DFT results

- amorphous In-Zn mixed oxide with a molar In-to-Zn ratio of 1:3, O atom (bonded to 2 In and 1 Zn; to 2 In and 2 Zn without the defect; 3.33 Å from the defect) at interstitial H (charge +1; as a hydroxyl; nearest metals Zn at 2.4 Å, In at 2.5 Å, Zn at 2.5 Å, In at 2.6 Å and Zn at 3.0 Å): LAK on r2SCAN geometries (remark: such values missed their lab check; a learned potential made the glass) ¹⁷O quadrupolar coupling constant C_Q 2.53 MHz
- amorphous Ga-Zn mixed oxide with a molar Ga-to-Zn ratio of 2:1, O atom (bonded to 3 Ga; 3.61 Å from the defect) at an O vacancy with two H 3.4 and 5.8 Å away (charge +2; as one H on metal and a hydroxyl; the missing O was bonded to 2 Ga and 1 Zn; the metals nearest to the vacant site are Ga at 1.7 Å, Ga at 2.0 Å, Zn at 2.2 Å, Ga at 3.3 Å and Zn at 3.4 Å): DFT-r2SCAN (remark: such values missed their lab check; a learned potential made the glass; includes a lasting rearrangement of the glass) ¹⁷O quadrupolar coupling constant C_Q 4.61 MHz, asymmetry ηQ of the quadrupole coupling tensor 0.29
- amorphous In-Zn oxide (In:Zn = 5:1), O atom (bonded to 4 In; 3.62 Å from the defect) at interstitial H (charge -1; as a hydroxyl; nearest metals In at 2.6 Å, In at 2.8 Å, In at 2.8 Å, In at 2.8 Å and In at 2.8 Å): HSE06 on r2SCAN geometries (remark: such values missed their lab check; a learned potential made the glass; it may ionize in a larger cell; metals trap two of the electrons, and in HSE06 such forms are almost never as stable as charge +1; includes a lasting rearrangement of the glass) ¹⁷O quadrupolar coupling constant C_Q 2.65 MHz
- amorphous InGaZnO_x (In/Ga/Zn molar ratio 1/3/6), O atom (bonded to 1 Ga and 3 Zn at 1.88 to 2.10 Å) (the lower in coupling of 2 such), quenched structure 8, no defects: HSE06 on r2SCAN geometries (remark: such values missed their lab check; a learned potential made the glass) ¹⁷O quadrupolar coupling constant C_Q -2.00 MHz
- amorphous In-Ga mixed oxide with a molar In-to-Ga ratio of 1:5, O atom (bonded to 1 In and 2 Ga; 3.80 Å from the defect) at an O vacancy (charge +2; the missing O was bonded to 1 In and 2 Ga; nearest metals Ga at 2.2 Å, In at 2.3 Å, Ga at 2.7 Å, Ga at 2.9 Å and Ga at 3.3 Å): DFT-r2SCAN (remark: such values missed their lab check; a learned potential made the glass) ¹⁷O quadrupolar coupling constant C_Q 6.38 MHz, asymmetry ηQ of the quadrupole coupling tensor 0.31
- amorphous InGaZnO_x (In/Ga/Zn molar ratio 2/3/1), O atom (bonded to 2 In, 1 Ga and 1 Zn; 3.35 Å from the defect) at interstitial H (charge +1; as a hydroxyl; nearest metals Zn at 2.5 Å, In at 2.7 Å, Zn at 2.7 Å, In at 2.8 Å and Ga at 3.1 Å): HSE06 on r2SCAN geometries (remark: such values missed their lab check; a learned potential made the glass; includes a lasting rearrangement of the glass) ¹⁷O quadrupolar coupling constant C_Q 1.55 MHz
- amorphous In-Ga oxide (In:Ga = 2:1), O atom (bonded to 3 In and 1 Ga at 1.85 to 2.38 Å), defect-free, quenched sample 7: HSE06 on r2SCAN geometries (remark: such values missed their lab check; a learned potential made the glass) ¹⁷O quadrupolar coupling constant C_Q 3.28 MHz
- amorphous Ga-Zn mixed oxide with a molar Ga-to-Zn ratio of 5:1, O atom (bonded to 3 Ga and 1 Zn; 3.95 Å from the defect) at an O vacancy (charge 0; the missing O was bonded to 3 Ga; nearest metals Ga at 1.5 Å, Ga at 1.6 Å, Ga at 2.3 Å, Ga at 3.4 Å and Ga at 3.4 Å): HSE06 on r2SCAN geometries (remark: such values missed their lab check; a learned potential made the glass) ¹⁷O quadrupolar coupling constant C_Q 3.69 MHz
- amorphous In-Zn oxide (In:Zn = 1:5), O atom (bonded to 1 In and 3 Zn; 2.76 Å from the defect) at two interstitial H from a split H2 (charge 0; as one H on metal and a hydroxyl; the metals nearest to either H are Zn at 1.6 Å, Zn at 2.4 Å, Zn at 2.5 Å, In at 2.6 Å and In at 2.7 Å): DFT-r2SCAN (remark: such values missed their lab check; a learned potential made the glass; includes a lasting rearrangement of the glass) ¹⁷O quadrupolar coupling constant C_Q 2.52 MHz, asymmetry ηQ of the quadrupole coupling tensor 0.64
- amorphous Ga-Zn mixed oxide with a molar Ga-to-Zn ratio of 1:2, O atom (bonded to 4 Zn at 1.96 to 2.06 Å), quenched structure 3, no defects: HSE06 on r2SCAN geometries (remark: such values missed their lab check; a learned potential made the glass) ¹⁷O quadrupolar coupling constant C_Q 3.01 MHz
- amorphous InGaZnO_x (In/Ga/Zn molar ratio 10/1/1), O atom (bonded to 3 In at 2.05 to 2.12 Å), quenched structure 6, no defects: DFT-r2SCAN (remark: such values missed their lab check; a learned potential made the glass) ¹⁷O quadrupolar coupling constant C_Q 4.42 MHz, asymmetry ηQ of the quadrupole coupling tensor 0.69
- amorphous Ga-Zn mixed oxide with a molar Ga-to-Zn ratio of 1:1, O atom (bonded to 2 Ga and 1 Zn; 2.88 Å from the defect) at an O vacancy holding one H (charge +1; as H on metal; the missing O was bonded to 2 Ga and 1 Zn; nearest metals Ga at 1.5 Å, Ga at 2.1 Å, Zn at 2.3 Å, Ga at 3.3 Å and Ga at 3.4 Å): DFT-r2SCAN (remark: such values missed their lab check; a learned potential made the glass) ¹⁷O quadrupolar coupling constant C_Q 5.57 MHz, asymmetry ηQ of the quadrupole coupling tensor 0.24
- amorphous Ga-Zn mixed oxide with a molar Ga-to-Zn ratio of 1:5, O atom (bonded to 1 Ga and 3 Zn at 1.95 to 2.03 Å), quenched structure 3, no defects: HSE06 on r2SCAN geometries (remark: such values missed their lab check; a learned potential made the glass) ¹⁷O quadrupolar coupling constant C_Q 2.07 MHz
- amorphous InGaZnO_x (In/Ga/Zn molar ratio 2/1/2), O atom (bonded to 2 In, 1 Ga and 1 Zn; 3.09 Å from the defect) at interstitial H (charge -1; as a hydroxyl; nearest metals Zn at 2.4 Å, In at 2.5 Å, Zn at 2.6 Å, Zn at 3.0 Å and In at 3.0 Å): HSE06 on r2SCAN geometries (remark: such values missed their lab check; a learned potential made the glass; it may ionize in a larger cell; metals trap two of the electrons, and in HSE06 such forms are almost never as stable as charge +1; includes a lasting rearrangement of the glass) ¹⁷O quadrupolar coupling constant C_Q 3.64 MHz
- amorphous In-Ga mixed oxide with a molar In-to-Ga ratio of 3:1, O atom (bonded to 2 In and 1 Ga; 2.94 Å from the defect) at an O vacancy holding one H (charge +1; as H on metal; the missing O was bonded to 3 In and 1 Ga; nearest metals In at 2.1 Å, In at 2.1 Å, Ga at 2.4 Å, In at 2.6 Å and In at 3.6 Å): LAK on r2SCAN geometries (remark: such values missed their lab check; a learned potential made the glass) ¹⁷O quadrupolar coupling constant C_Q 4.06 MHz
- amorphous In-Zn mixed oxide with a molar In-to-Zn ratio of 2:1, O atom (bonded to 2 In and 2 Zn; 3.52 Å from the defect) at an O vacancy (charge 0; the missing O was bonded to 2 In and 1 Zn; nearest metals In at 1.5 Å, In at 1.9 Å, Zn at 2.1 Å, Zn at 3.6 Å and In at 3.6 Å): LAK on r2SCAN geometries (remark: such values missed their lab check; a learned potential made the glass; includes a lasting rearrangement of the glass) ¹⁷O quadrupolar coupling constant C_Q 3.28 MHz
- amorphous InGaZnO_x (In/Ga/Zn molar ratio 1/2/1), O atom (bonded to 2 Ga and 1 Zn; 2.85 Å from the defect) at interstitial H (charge -1; as H on metal; nearest metals Ga at 1.5 Å, Zn at 2.3 Å, Ga at 3.1 Å, Ga at 3.2 Å and Ga at 3.2 Å): DFT-r2SCAN (remark: such values missed their lab check; a learned potential made the glass; usually not the lowest form at this charge) ¹⁷O quadrupolar coupling constant C_Q 5.19 MHz, asymmetry ηQ of the quadrupole coupling tensor 0.47
- amorphous InGaZnO_x (In/Ga/Zn molar ratio 2/1/1), O atom (bonded to 3 In and 1 Zn; 3.90 Å from the defect) at an O vacancy (charge 0; the missing O was bonded to 2 In, 1 Ga and 1 Zn; nearest metals Ga at 2.2 Å, Zn at 2.2 Å, In at 2.3 Å, In at 2.6 Å and In at 3.0 Å): HSE06 on r2SCAN geometries (remark: such values missed their lab check; a learned potential made the glass; includes a lasting rearrangement of the glass) ¹⁷O quadrupolar coupling constant C_Q 2.14 MHz
- non-crystalline Ga2O3, O atom (bonded to 3 Ga; 2.91 Å from the defect) at interstitial H (charge -1; as a hydroxyl; nearest metals Ga at 2.4 Å, Ga at 2.6 Å, Ga at 2.8 Å, Ga at 2.8 Å and Ga at 2.9 Å): LAK on r2SCAN geometries (remark: such values missed their lab check; a learned potential made the glass; metals trap two of the electrons) ¹⁷O quadrupolar coupling constant C_Q 5.79 MHz
- amorphous InGaZnO_x (In/Ga/Zn molar ratio 4/1/1), O atom (bonded to 2 In and 1 Ga; to 3 In and 1 Ga without the defect; 3.33 Å from the defect) at an O vacancy with one H 4.1 Å away (charge -1; as H on metal; the missing O was bonded to 3 In and 1 Ga; the metals nearest to the vacant site are In at 1.6 Å, In at 1.7 Å, In at 2.5 Å, In at 3.3 Å and In at 3.4 Å): HSE06 on r2SCAN geometries (remark: such values missed their lab check; a learned potential made the glass; it may ionize in a larger cell; metals trap two of the electrons, and in HSE06 such forms are almost never as stable as charge +1) ¹⁷O quadrupolar coupling constant C_Q -2.99 MHz
- amorphous InGaZnO_x (In/Ga/Zn molar ratio 1/4/1), O atom (bonded to 3 Ga; 2.69 Å from the defect) at an O vacancy (charge +2; the missing O was bonded to 1 In, 1 Ga and 1 Zn; nearest metals Ga at 2.4 Å, Zn at 2.6 Å, In at 2.6 Å, Ga at 2.8 Å and Ga at 2.9 Å): DFT-r2SCAN (remark: such values missed their lab check; a learned potential made the glass) ¹⁷O quadrupolar coupling constant C_Q 6.86 MHz, asymmetry ηQ of the quadrupole coupling tensor 0.46
- a-InGaZnO4 cooled at a rate of 270 × 10¹² K/s, O atom (bonded to 2 In and 1 Zn; 2.78 Å from the defect) at two interstitial H from a split H2 (charge 0; as one H on metal and a hydroxyl; the metals nearest to either H are Zn at 1.7 Å, In at 2.1 Å, Zn at 2.5 Å, Zn at 2.5 Å and In at 2.7 Å): DFT-r2SCAN (remark: such values missed their lab check; a learned potential made the glass) ¹⁷O quadrupolar coupling constant C_Q 4.69 MHz, asymmetry ηQ of the quadrupole coupling tensor 0.38
- amorphous InGaZnO_x (In/Ga/Zn molar ratio 3/1/2), O atom (bonded to 2 In and 2 Zn; 2.50 Å from the defect) at an O vacancy with one H 2.3 Å away (charge -1; as H on metal; the missing O was bonded to 3 In and 1 Ga; the metals nearest to the vacant site are Ga at 1.8 Å, In at 2.1 Å, In at 2.3 Å, In at 2.7 Å and Zn at 3.0 Å): DFT-r2SCAN (remark: such values missed their lab check; a learned potential made the glass; the structure isn't a minimum in HSE06; it may ionize in a larger cell; metals trap two of the electrons, and in HSE06 such forms are almost never as stable as charge +1) ¹⁷O quadrupolar coupling constant C_Q 1.59 MHz, asymmetry ηQ of the quadrupole coupling tensor 0.45
- amorphous InGaZnO_x (In/Ga/Zn molar ratio 1/1/2), O atom (bonded to 1 In, 1 Ga and 1 Zn; 3.89 Å from the defect) at an O vacancy (charge +2; the missing O was bonded to 1 In, 1 Ga and 1 Zn; nearest metals In at 2.2 Å, Ga at 2.3 Å, Zn at 2.4 Å, Zn at 3.2 Å and Zn at 3.3 Å): DFT-r2SCAN (remark: such values missed their lab check; a learned potential made the glass) ¹⁷O quadrupolar coupling constant C_Q 5.28 MHz, asymmetry ηQ of the quadrupole coupling tensor 0.61